Calculated properties

With PET-OMat-S (machine-learned potential), we obtain for BaCuGa3 (space group I4mm) a lowest q = 0 optical phonon frequency ν_opt (minus sign if imaginary) of 70.85 cm^-1.
With PET-OMat-S (machine-learned potential), we obtain for ordered Cd₀.₅Zn₀.₅Te (space group Pmm2) (biaxial ε∥ = +2%, (001) plane) a lowest q = 0 optical phonon frequency ν_opt (minus sign if imaginary) of 29.37 cm^-1.
With rVV10, we obtain for YFI₂ (space group P6₃/mmc) (biaxial ε∥ = -1.5%, (112̄0) plane) a lowest q = 0 optical phonon frequency ν_opt (minus sign if imaginary) of 20.04 cm^-1.
With DFT-PBEsol, we obtain for SrMoO₄ (strontium molybdate) (space group C2/c) (same cell size and shape as HgMoO₄) (remark: doubtful: two programs disagree under PBEsol) a lowest q = 0 optical phonon frequency ν_opt (minus sign if imaginary) of 36.17 cm^-1.
With PET-OMat-S (machine-learned potential), we obtain for NbNi2 (space group Fd-3m) a lowest q = 0 optical phonon frequency ν_opt (minus sign if imaginary) of 90.31 cm^-1.
Calculations on Cs₂HgClBr₃ (space group Immm) with DFT-PBEsol yield a lowest q = 0 optical phonon frequency ν_opt (minus sign if imaginary) of 29.06 cm^-1, a mean electronic dielectric constant ε∞ of 3.800 and a directionally averaged long-wavelength refractive index of 1.950.
With PET-MAD-S 1.6 (machine-learned potential), we obtain for V (vanadium) (space group P6/mmm) a lowest q = 0 optical phonon frequency ν_opt (minus sign if imaginary) of -203.3 cm^-1.
With DFT (LDA), we obtain for Y₂H₂ClI₃ (space group P3m1) a lowest q = 0 optical phonon frequency ν_opt (minus sign if imaginary) of 18.01 cm^-1.